{"formula": "In4AsSb3", "sg": "C2/m", "case": "(010) face, slab thickness = 6.2 Å", "xc": "r2SCAN+D3(BJ)-ATM", "remark": "doubtful: it includes the strain energy of another functional's geometry", "surface energy [J/m²]": 0.67}
{"formula": "Ga3In3Se5Te", "sg": "P3m1", "case": "cadmium dopant on an indium site (CdIn) (site 3 of 3), 1-in-9 replacement", "xc": "DFT (LDA)", "calculated gap between filled and empty levels [eV]": 0.000}
{"formula": "Au5Ca4Si3", "sg": "Cm", "case": "neutral vacancy on the silicon sublattice (VSi) (site 1 of 3), 36-atom cell, chemical potentials of the pure elements", "xc": "DFT-r2SCAN", "formation energy [eV]": 1.41}
{"formula": "Sn5SSe4", "sg": "C2/m", "case": "(100) face, slab thickness = 18.1 Å", "xc": "DFT (LDA)", "remark": "doubtful: it includes the strain energy of another functional's geometry", "surface energy [J/m²]": 0.47}
{"formula": "In3BiSe6", "sg": "P21/m", "case": "(010) face, slab thickness = 8.3 Å", "xc": "r2SCAN+rVV10", "surface energy [J/m²]": 0.42}
{"formula": "LaIrAl2", "sg": "Cmcm", "case": "(001) surface, 14.6 Å film", "xc": "optB88-vdW", "density of states within about 0.2 eV of the Fermi level [states/eV per atom]": 0.631}
{"formula": "InAgMgCaSe4", "sg": "I-4", "xc": "SCAN", "remark": "doubtful: it includes the strain energy of another functional's geometry", "energy of mixing from Mg2AgInSe4 and Ca2AgInSe4 in the I-42m structure [meV/atom]": -1.848}
{"formula": "Zn5Mg3S8", "sg": "P3m1", "case": "neutral sulfur self-interstitial (S_i), 48-atom supercell", "xc": "DFT-HSE06", "calculated widest gap near the Fermi level [eV]": 2.672, "calculated gap between filled and empty levels [eV]": 2.672}
{"formula": "Ga2Ag2STe3", "sg": "C2", "case": "neutral vacancy on the silver sublattice (VAg), 32-atom supercell", "xc": "r2SCAN+D3(BJ)-ATM", "calculated widest gap near the Fermi level [eV]": 1.126, "calculated gap between filled and empty levels [eV]": 0.000}
{"formula": "Sr2NaO6I", "sg": "Fm-3m", "xc": "DFT (LDA)", "shear modulus (Hill average) [GPa]": 62.36, "Young's modulus (Hill average) [GPa]": 156.3, "elastic constant C11 [GPa]": 217.0, "elastic constant C12 [GPa]": 49.90, "elastic constant C44 [GPa]": 51.19, "Poisson's ratio (Hill average)": 0.253}
{"formula": "CrScO4", "sg": "Cmcm", "case": "molybdenum dopant on a chromium site (MoCr), 1-in-6 replacement", "xc": "DFT-r2SCAN", "remark": "doubtful", "substitution energy [eV]": -1.06}
{"formula": "TiZr2Hf2S10", "sg": "Cm", "case": "neutral titanium-on-zirconium antisite (TiZr) (site 2 of 2), 30-atom supercell", "xc": "r2SCAN+D3(BJ)", "mean outward shift of the defect site's first shell of neighbours [Å]": -0.101, "largest shift of a host atom [Å]": 0.112}